DFT (PBE) predicts that CuAu-ordered In0.5Ga0.5Sb (shear strain of +3.6% between the [110] and [001] directions) has a ΔE vs. the undeformed cell of 3.910 meV/atom and a tangential stress of 1.039 GPa.

r2SCAN meta-GGA predicts that rhombohedral Zr2W2C3 [R3m] has a calculated energy gap of 0.0 eV.

DFT (PBEsol) predicts that trigonal Cu2CdSnO4 [P-3m1] (P = 4 GPa) (remark: doubtful) has a net spin moment of 0.1 μ_B/atom.

DFT (PBEsol) gives tetragonal LiBiNb2O6 [P4/mmm] a density of states N(E) averaged over approximately E_F ± 0.2 eV of 0.406 states/eV per atom.

mBJ predicts that monoclinic ordered Ge1.5Si1.5N4 [Pm] (-3% biaxial strain parallel to (001)) has an effective mass of electrons of 0.41 m0.

DFT (PBE) predicts that monoclinic HfZr2CN2 [C2] (+3.6% uniaxial strain parallel to [010]) has a maximum first-shell bond length around nitrogen of 2.403 angstrom and an average transverse strain of -0.790 %.

HSE06@PBE predicts that tetragonal Sr6N2PSb [P4/mmm] has a calculated lowest direct bandgap of 1.323 eV.

MS2 predicts that monoclinic ordered In0.2Sc0.6Al0.2N [Cm] has an effective mass of electrons of 0.50 m0.